Computed values

According to r2SCAN, an O atom (bonded to 1 In and 2 Ga; 3.77 Å from the defect) at interstitial H (charge -1; as H on metal; nearest metals Ga at 1.5 Å, Ga at 3.0 Å, Ga at 3.0 Å, Ga at 3.2 Å and Ga at 3.3 Å) in amorphous In-Ga mixed oxide with a molar In-to-Ga ratio of 1:5 (remark: not checked against measurements; a learned potential made the glass; usually not the lowest form at this charge; without the cell's charged background, about 0.2 eV higher per unit of positive charge; with the core hole its sign may differ) has an initial-state chemical shift of the O 1s binding energy from its mean in the defect-free film of 0.04 eV and an O 1s BE shift (initial state only, same atom, defective minus pristine) of -0.14 eV. At the r2SCAN level, an O atom (bonded to 2 In and 1 Ga; to 3 In without the defect; 2.10 Å from the defect) at an O vacancy (charge 0; the missing O was bonded to 2 In and 1 Ga; nearest metals In at 1.7 Å, In at 1.9 Å, Ga at 2.0 Å, In at 3.6 Å and In at 3.8 Å) in amorphous In-Ga mixed oxide with a molar In-to-Ga ratio of 2:1 (remark: not checked against measurements; a learned potential made the glass; with the core hole its sign may differ) shows an initial-state chemical shift of the O 1s binding energy from its mean in the defect-free film of -0.14 eV and an O 1s BE shift (initial state only, same atom, defective minus pristine) of 0.22 eV. At the r2SCAN level, an O atom (bonded to 3 In and 1 Zn; 2.71 Å from the defect) at an O vacancy (charge +2; the missing O was bonded to 2 In and 2 Zn; nearest metals Zn at 2.1 Å, In at 2.4 Å, Zn at 2.5 Å, In at 2.7 Å and In at 3.2 Å) in amorphous In-Zn mixed oxide with a molar In-to-Zn ratio of 2:1 (remark: not checked against measurements; a learned potential made the glass; without the cell's charged background, about 0.2 eV higher per unit of positive charge; with the core hole its sign may differ) shows an initial-state chemical shift of the O 1s binding energy from its mean in the defect-free film of 0.60 eV and an O 1s BE shift (initial state only, same atom, defective minus pristine) of 0.62 eV. At the r2SCAN level, an O atom (bonded to 3 In and 1 Zn; 3.24 Å from the defect) at interstitial H (charge +1; as a hydroxyl; nearest metals In at 2.4 Å, In at 2.4 Å, Ga at 2.4 Å, Zn at 2.6 Å and Zn at 3.2 Å) in amorphous 3:1:2 indium-gallium-zinc oxide (remark: not checked against measurements; a learned potential made the glass; without the cell's charged background, about 0.2 eV higher per unit of positive charge; with the core hole its sign may differ) shows an initial-state chemical shift of the O 1s binding energy from its mean in the defect-free film of 0.16 eV and an O 1s BE shift (initial state only, same atom, defective minus pristine) of 0.10 eV. According to r2SCAN, an O atom (bonded to 1 Ga and 3 Zn; 3.49 Å from the defect) at an O vacancy holding one H (charge -1; as H on metal; the missing O was bonded to 1 Ga and 3 Zn; nearest metals Zn at 1.6 Å, Zn at 2.2 Å, Zn at 2.2 Å, Ga at 2.3 Å and Zn at 3.3 Å) in amorphous Ga-Zn mixed oxide with a molar Ga-to-Zn ratio of 1:5 (remark: not checked against measurements; a learned potential made the glass; it may ionize in a larger cell; metals trap two of the electrons, and in HSE06 such forms are almost never as stable as charge +1; without the cell's charged background, about 0.2 eV higher per unit of positive charge; with the core hole its sign may differ) has an initial-state chemical shift of the O 1s binding energy from its mean in the defect-free film of 0.46 eV and an O 1s BE shift (initial state only, same atom, defective minus pristine) of -0.02 eV. At the r2SCAN level, an O atom (bonded to 3 In and 1 Ga; 2.51 Å from the defect) at an O vacancy with one H 2.5 Å away (charge -1; as H on metal; the missing O was bonded to 2 In and 1 Ga; the metals nearest to the vacant site are In at 1.4 Å, Ga at 1.6 Å, In at 2.2 Å, In at 3.2 Å and In at 3.5 Å) in amorphous In-Ga-Zn oxide (In:Ga:Zn = 10:1:1) (remark: not checked against measurements; a learned potential made the glass; metals trap two of the electrons, and in HSE06 such forms are almost never as stable as charge +1; without the cell's charged background, about 0.2 eV higher per unit of positive charge; with the core hole its sign may differ) shows an initial-state chemical shift of the O 1s binding energy from its mean in the defect-free film of 0.62 eV and an O 1s BE shift (initial state only, same atom, defective minus pristine) of 0.33 eV. According to r2SCAN, an O atom (bonded to 2 In and 2 Zn; 3.95 Å from the defect) at an O vacancy holding two H (charge 0; as two H on metals; the missing O was bonded to 2 In and 2 Zn; nearest metals In at 2.1 Å, Zn at 2.2 Å, Zn at 2.4 Å, In at 2.8 Å and Zn at 3.0 Å) in amorphous In-Zn mixed oxide with a molar In-to-Zn ratio of 1:2 (remark: not checked against measurements; a learned potential made the glass; includes a lasting rearrangement of the glass; with the core hole its sign may differ) has an initial-state chemical shift of the O 1s binding energy from its mean in the defect-free film of -0.33 eV and an O 1s BE shift (initial state only, same atom, defective minus pristine) of 0.05 eV. According to r2SCAN, an O atom (bonded to 4 Zn; 3.23 Å from the defect) at an O vacancy (charge 0; the missing O was bonded to 1 In and 3 Zn; nearest metals In at 1.7 Å, Zn at 1.8 Å, Zn at 2.1 Å, Zn at 2.5 Å and In at 3.3 Å) in amorphous In-Zn mixed oxide with a molar In-to-Zn ratio of 1:3 (remark: not checked against measurements; a learned potential made the glass; it may ionize in a larger cell; with the core hole its sign may differ) has an initial-state chemical shift of the O 1s binding energy from its mean in the defect-free film of 0.17 eV and an O 1s BE shift (initial state only, same atom, defective minus pristine) of 0.17 eV. At the r2SCAN level, an O atom (bonded to 3 Ga; 3.76 Å from the defect) at an O vacancy holding two H (charge 0; as two H on metals; the missing O was bonded to 1 In, 1 Ga and 2 Zn; nearest metals Zn at 1.9 Å, Zn at 2.0 Å, In at 2.2 Å, Ga at 2.3 Å and Ga at 3.6 Å) in amorphous In-Ga-Zn oxide (In:Ga:Zn = 1:4:1) (remark: not checked against measurements; a learned potential made the glass; includes a lasting rearrangement of the glass; with the core hole its sign may differ) shows an initial-state chemical shift of the O 1s binding energy from its mean in the defect-free film of 0.44 eV and an O 1s BE shift (initial state only, same atom, defective minus pristine) of 0.10 eV. According to r2SCAN, an O atom (bonded to 2 In and 1 Zn; 2.67 Å from the defect) at an O vacancy holding two H (charge 0; as two H on metals; the missing O was bonded to 3 In and 1 Zn; nearest metals In at 2.0 Å, Zn at 2.1 Å, In at 2.2 Å, In at 2.3 Å and Zn at 3.6 Å) in amorphous 2:1:2 indium-gallium-zinc oxide (remark: not checked against measurements; a learned potential made the glass; with the core hole its sign may differ) has an initial-state chemical shift of the O 1s binding energy from its mean in the defect-free film of -0.19 eV and an O 1s BE shift (initial state only, same atom, defective minus pristine) of -0.03 eV. According to r2SCAN, an O atom (bonded to 2 Ga and 1 Zn; 3.12 Å from the defect) at an O vacancy holding two H (charge 0; as two H on metals; the missing O was bonded to 2 Ga and 1 Zn; nearest metals Ga at 1.7 Å, Ga at 2.0 Å, Zn at 2.4 Å, Zn at 3.0 Å and Zn at 3.3 Å) in amorphous Ga-Zn oxide (Ga:Zn = 1:1) (remark: not checked against measurements; a learned potential made the glass; with the core hole its sign may differ) has an initial-state chemical shift of the O 1s binding energy from its mean in the defect-free film of 0.21 eV and an O 1s BE shift (initial state only, same atom, defective minus pristine) of -0.06 eV. At the r2SCAN level, an O atom (bonded to 3 In; 2.82 Å from the defect) at interstitial H (charge -1; as H on metal; nearest metals In at 1.8 Å, In at 2.1 Å, In at 2.8 Å, In at 2.9 Å and In at 3.5 Å) in amorphous In-Ga mixed oxide with a molar In-to-Ga ratio of 3:1 (remark: not checked against measurements; a learned potential made the glass; usually not the lowest form at this charge; without the cell's charged background, about 0.2 eV higher per unit of positive charge; with the core hole its sign may differ) shows an initial-state chemical shift of the O 1s binding energy from its mean in the defect-free film of -0.13 eV and an O 1s BE shift (initial state only, same atom, defective minus pristine) of -0.07 eV. According to r2SCAN, an O atom (bonded to 3 In; 3.87 Å from the defect) at interstitial H (charge -1; as H on metal; nearest metals In at 1.8 Å, In at 2.2 Å, In at 2.8 Å, In at 3.0 Å and In at 3.3 Å) in amorphous In-Zn mixed oxide with a molar In-to-Zn ratio of 5:1 (remark: not checked against measurements; a learned potential made the glass; the structure isn't a minimum in HSE06; usually not the lowest form at this charge; without the cell's charged background, about 0.2 eV higher per unit of positive charge; with the core hole its sign may differ) has an initial-state chemical shift of the O 1s binding energy from its mean in the defect-free film of -0.21 eV and an O 1s BE shift (initial state only, same atom, defective minus pristine) of -0.12 eV. At the r2SCAN level, an O atom (bonded to 1 In, 1 Ga and 1 Zn; 3.87 Å from the defect) at interstitial H (charge -1; as H on metal; nearest metals Zn at 1.6 Å, Ga at 2.2 Å, Ga at 2.6 Å, Ga at 3.0 Å and Zn at 3.1 Å) in amorphous 1:1:4 indium-gallium-zinc oxide (remark: not checked against measurements; a learned potential made the glass; usually not the lowest form at this charge; includes a lasting rearrangement of the glass; without the cell's charged background, about 0.2 eV higher per unit of positive charge; with the core hole its sign may differ) shows an initial-state chemical shift of the O 1s binding energy from its mean in the defect-free film of -0.04 eV and an O 1s BE shift (initial state only, same atom, defective minus pristine) of -0.38 eV. According to r2SCAN, an O atom (bonded to 2 Ga and 1 Zn; 2.73 Å from the defect) at interstitial H (charge -1; as H on metal; nearest metals Zn at 1.6 Å, Zn at 2.0 Å, Zn at 2.4 Å, Ga at 2.5 Å and Ga at 2.9 Å) in amorphous Ga-Zn mixed oxide with a molar Ga-to-Zn ratio of 1:2 (remark: not checked against measurements; a learned potential made the glass; usually not the lowest form at this charge; includes a lasting rearrangement of the glass; without the cell's charged background, about 0.2 eV higher per unit of positive charge; with the core hole its sign may differ) has an initial-state chemical shift of the O 1s binding energy from its mean in the defect-free film of 0.04 eV and an O 1s BE shift (initial state only, same atom, defective minus pristine) of -0.14 eV. According to r2SCAN, an O atom (bonded to 2 In and 2 Ga; 3.93 Å from the defect) at interstitial H (charge +1; as a hydroxyl; nearest metals Ga at 2.5 Å, Ga at 2.6 Å, Ga at 2.8 Å, Ga at 2.9 Å and In at 3.1 Å) in amorphous In-Ga mixed oxide with a molar In-to-Ga ratio of 1:2 (remark: not checked against measurements; a learned potential made the glass; includes a lasting rearrangement of the glass; without the cell's charged background, about 0.2 eV higher per unit of positive charge; with the core hole its sign may differ) has an initial-state chemical shift of the O 1s binding energy from its mean in the defect-free film of 0.11 eV and an O 1s BE shift (initial state only, same atom, defective minus pristine) of -0.13 eV. At the r2SCAN level, an O atom (bonded to 2 In, 1 Ga and 1 Zn; 2.40 Å from the defect) at an O vacancy holding two H (charge +2; as one H on metal and a hydroxyl; the missing O was bonded to 1 In, 1 Ga and 2 Zn; nearest metals Zn at 2.0 Å, Zn at 2.0 Å, In at 2.2 Å, Ga at 2.4 Å and Zn at 3.4 Å) in amorphous 1:1:2 indium-gallium-zinc oxide (remark: not checked against measurements; a learned potential made the glass; without the cell's charged background, about 0.2 eV higher per unit of positive charge; with the core hole its sign may differ) shows an initial-state chemical shift of the O 1s binding energy from its mean in the defect-free film of 0.83 eV and an O 1s BE shift (initial state only, same atom, defective minus pristine) of 0.68 eV. At the r2SCAN level, an O atom (bonded to 3 Ga; 3.71 Å from the defect) at interstitial H (charge +1; as a hydroxyl; nearest metals Ga at 2.3 Å, Ga at 2.4 Å, Ga at 2.6 Å, Zn at 2.6 Å and Ga at 3.1 Å) in amorphous Ga-Zn oxide (Ga:Zn = 5:1) (remark: not checked against measurements; a learned potential made the glass; without the cell's charged background, about 0.2 eV higher per unit of positive charge; with the core hole its sign may differ) shows an initial-state chemical shift of the O 1s binding energy from its mean in the defect-free film of -0.21 eV and an O 1s BE shift (initial state only, same atom, defective minus pristine) of 0.14 eV. According to r2SCAN, an O atom (bonded to 1 In and 2 Ga; 3.99 Å from the defect) at interstitial H (charge -1; as a hydroxyl; nearest metals Zn at 2.5 Å, Ga at 2.5 Å, Ga at 2.6 Å, Zn at 2.9 Å and Ga at 3.1 Å) in amorphous 1:2:1 indium-gallium-zinc oxide (remark: not checked against measurements; a learned potential made the glass; it may ionize in a larger cell; metals trap two of the electrons, and in HSE06 such forms are almost never as stable as charge +1; includes a lasting rearrangement of the glass; without the cell's charged background, about 0.2 eV higher per unit of positive charge; with the core hole its sign may differ) has an initial-state chemical shift of the O 1s binding energy from its mean in the defect-free film of -0.13 eV and an O 1s BE shift (initial state only, same atom, defective minus pristine) of -0.41 eV. At the r2SCAN level, an O atom (bonded to 4 In; 2.70 Å from the defect) at interstitial H (charge +1; as a hydroxyl; nearest metals In at 2.6 Å, In at 2.6 Å, In at 2.6 Å, In at 2.7 Å and In at 2.8 Å) in amorphous In2O3 (remark: not checked against measurements; a learned potential made the glass; without the cell's charged background, about 0.2 eV higher per unit of positive charge; with the core hole its sign may differ) shows an initial-state chemical shift of the O 1s binding energy from its mean in the defect-free film of 0.61 eV and an O 1s BE shift (initial state only, same atom, defective minus pristine) of 0.32 eV. According to r2SCAN, an O atom (bonded to 2 In and 1 Ga; 3.92 Å from the defect) at interstitial H (charge -1; as a hydroxyl; nearest metals In at 2.6 Å, Ga at 2.7 Å, In at 2.8 Å, Ga at 2.8 Å and In at 2.8 Å) in amorphous In-Ga-Zn oxide (In:Ga:Zn = 2:2:1) (remark: not checked against measurements; a learned potential made the glass; metals trap two of the electrons, and in HSE06 such forms are almost never as stable as charge +1; includes a lasting rearrangement of the glass; without the cell's charged background, about 0.2 eV higher per unit of positive charge; with the core hole its sign may differ) has an initial-state chemical shift of the O 1s binding energy from its mean in the defect-free film of -0.33 eV and an O 1s BE shift (initial state only, same atom, defective minus pristine) of -0.08 eV. According to r2SCAN, an O atom (bonded to 3 Ga; 3.23 Å from the defect) at interstitial H (charge -1; as H on metal; nearest metals Ga at 1.6 Å, Ga at 1.8 Å, Ga at 3.3 Å, Ga at 3.3 Å and Ga at 3.4 Å) in amorphous Ga2O3 (remark: not checked against measurements; a learned potential made the glass; usually not the lowest form at this charge; without the cell's charged background, about 0.2 eV higher per unit of positive charge; with the core hole its sign may differ) has an initial-state chemical shift of the O 1s binding energy from its mean in the defect-free film of -0.48 eV and an O 1s BE shift (initial state only, same atom, defective minus pristine) of 0.01 eV. At the r2SCAN level, an O atom (bonded to 2 In and 1 Zn; 2.22 Å from the defect) at an O vacancy (charge +2; the missing O was bonded to 2 In and 2 Zn; nearest metals Zn at 2.1 Å, In at 2.2 Å, In at 2.4 Å, Zn at 3.1 Å and In at 3.8 Å) in amorphous 3:1:1 indium-gallium-zinc oxide (remark: not checked against measurements; a learned potential made the glass; without the cell's charged background, about 0.2 eV higher per unit of positive charge; with the core hole its sign may differ) shows an initial-state chemical shift of the O 1s binding energy from its mean in the defect-free film of 0.41 eV and an O 1s BE shift (initial state only, same atom, defective minus pristine) of 0.49 eV. At the r2SCAN level, an O atom (of a hydroxyl; neighbours Ga at 1.91 Å (which has 5 O), Zn at 1.94 Å (4 O); H at 0.975 Å; 0.97 Å from the defect) at interstitial H (charge +1; as a hydroxyl; nearest metals Zn at 2.3 Å, Ga at 2.4 Å, Ga at 2.9 Å, Zn at 3.0 Å and Ga at 3.1 Å) in amorphous Ga-Zn mixed oxide with a molar Ga-to-Zn ratio of 2:1 (remark: not checked against measurements; a learned potential made the glass; includes a lasting rearrangement of the glass; without the cell's charged background, about 0.2 eV higher per unit of positive charge; with the core hole its sign may differ) shows an initial-state chemical shift of the O 1s binding energy from its mean in the defect-free film of 0.54 eV and an O 1s BE shift (initial state only, same atom, defective minus pristine) of 1.24 eV. According to r2SCAN, an O atom (bonded to 4 Zn; 2.88 Å from the defect) at an O vacancy holding one H (charge +1; as H on metal; the missing O was bonded to 1 In, 1 Ga and 2 Zn; nearest metals Zn at 1.8 Å, Zn at 1.9 Å, In at 2.2 Å, Ga at 2.3 Å and Zn at 3.4 Å) in amorphous 2:1:3 indium-gallium-zinc oxide (remark: not checked against measurements; a learned potential made the glass; without the cell's charged background, about 0.2 eV higher per unit of positive charge; with the core hole its sign may differ) has an initial-state chemical shift of the O 1s binding energy from its mean in the defect-free film of 0.05 eV and an O 1s BE shift (initial state only, same atom, defective minus pristine) of 0.26 eV. At the r2SCAN level, an O atom (bonded to 2 In and 2 Zn; 2.84 Å from the defect) at interstitial H (charge -1; as H on metal; nearest metals In at 1.8 Å, Zn at 1.9 Å, Zn at 2.5 Å, Zn at 3.0 Å and Zn at 3.0 Å) in amorphous 1:3:6 indium-gallium-zinc oxide (remark: not checked against measurements; a learned potential made the glass; usually not the lowest form at this charge; without the cell's charged background, about 0.2 eV higher per unit of positive charge; with the core hole its sign may differ) shows an initial-state chemical shift of the O 1s binding energy from its mean in the defect-free film of -0.41 eV and an O 1s BE shift (initial state only, same atom, defective minus pristine) of -0.33 eV. According to r2SCAN, an O atom (bonded to 2 Ga and 1 Zn; 3.80 Å from the defect) at an O vacancy (charge 0; the missing O was bonded to 2 Ga and 1 Zn; nearest metals Ga at 0.9 Å, Ga at 2.0 Å, Zn at 2.2 Å, Zn at 2.9 Å and Ga at 3.2 Å) in amorphous 2:3:1 indium-gallium-zinc oxide (remark: not checked against measurements; a learned potential made the glass; includes a lasting rearrangement of the glass; with the core hole its sign may differ) has an initial-state chemical shift of the O 1s binding energy from its mean in the defect-free film of -0.08 eV and an O 1s BE shift (initial state only, same atom, defective minus pristine) of 0.05 eV. According to r2SCAN, an O atom (bonded to 2 In and 1 Ga; 2.48 Å from the defect) at an O vacancy (charge +2; the missing O was bonded to 2 In and 1 Ga; nearest metals Ga at 2.2 Å, In at 2.3 Å, In at 2.4 Å, Zn at 3.0 Å and In at 3.0 Å) in amorphous 4:1:1 indium-gallium-zinc oxide (remark: not checked against measurements; a learned potential made the glass; includes a lasting rearrangement of the glass; without the cell's charged background, about 0.2 eV higher per unit of positive charge; with the core hole its sign may differ) has an initial-state chemical shift of the O 1s binding energy from its mean in the defect-free film of 0.01 eV and an O 1s BE shift (initial state only, same atom, defective minus pristine) of 0.25 eV. At the r2SCAN level, an O atom (bonded to 2 In and 2 Zn; 3.49 Å from the defect) at an O vacancy holding one H (charge -1; as H on metal; the missing O was bonded to 4 In; nearest metals In at 1.8 Å, In at 1.9 Å, In at 2.1 Å, In at 2.8 Å and Ga at 3.7 Å) in amorphous In-Ga-Zn oxide (In:Ga:Zn = 5:1:3) (remark: not checked against measurements; a learned potential made the glass; it may ionize in a larger cell; metals trap two of the electrons, and in HSE06 such forms are almost never as stable as charge +1; without the cell's charged background, about 0.2 eV higher per unit of positive charge; with the core hole its sign may differ) shows an initial-state chemical shift of the O 1s binding energy from its mean in the defect-free film of -0.16 eV and an O 1s BE shift (initial state only, same atom, defective minus pristine) of -0.03 eV. According to r2SCAN, an O atom (bonded to 2 In, 1 Ga and 1 Zn; to 2 In and 1 Ga without the defect; 2.52 Å from the defect) at an O vacancy with one H 2.1 Å away (charge -1; as H on metal; the missing O was bonded to 2 Ga and 1 Zn; the metals nearest to the vacant site are Ga at 1.6 Å, Zn at 1.9 Å, Ga at 1.9 Å, Ga at 2.7 Å and Zn at 3.4 Å) in amorphous 2:1:1 indium-gallium-zinc oxide (remark: not checked against measurements; a learned potential made the glass; it may ionize in a larger cell; metals trap two of the electrons, and in HSE06 such forms are almost never as stable as charge +1; without the cell's charged background, about 0.2 eV higher per unit of positive charge; with the core hole its sign may differ) has an initial-state chemical shift of the O 1s binding energy from its mean in the defect-free film of -0.45 eV and an O 1s BE shift (initial state only, same atom, defective minus pristine) of 0.18 eV. According to r2SCAN, an O atom (bonded to 3 In and 1 Ga; 3.61 Å from the defect) at interstitial H (charge +1; as a hydroxyl; nearest metals Ga at 2.4 Å, In at 2.6 Å, Ga at 2.7 Å, Ga at 3.1 Å and Ga at 3.2 Å) in amorphous 3:2:1 indium-gallium-zinc oxide (remark: not checked against measurements; a learned potential made the glass; includes a lasting rearrangement of the glass; without the cell's charged background, about 0.2 eV higher per unit of positive charge; with the core hole its sign may differ) has an initial-state chemical shift of the O 1s binding energy from its mean in the defect-free film of 0.07 eV and an O 1s BE shift (initial state only, same atom, defective minus pristine) of 0.03 eV. At the r2SCAN level, an O atom (bonded to 2 In, 1 Ga and 1 Zn; 3.57 Å from the defect) at an O vacancy with one H 3.2 Å away (charge -1; as H on metal; the missing O was bonded to 3 In and 1 Ga; the metals nearest to the vacant site are Zn at 1.4 Å, In at 1.8 Å, In at 2.3 Å, Ga at 3.0 Å and Ga at 3.5 Å) in amorphous InGaZnO4 of low density (5.53 g/cm³) (remark: not checked against measurements; a learned potential made the glass; metals trap two of the electrons, and in HSE06 such forms are almost never as stable as charge +1; includes a lasting rearrangement of the glass; without the cell's charged background, about 0.2 eV higher per unit of positive charge; with the core hole its sign may differ) shows an initial-state chemical shift of the O 1s binding energy from its mean in the defect-free film of 0.29 eV and an O 1s BE shift (initial state only, same atom, defective minus pristine) of -0.04 eV.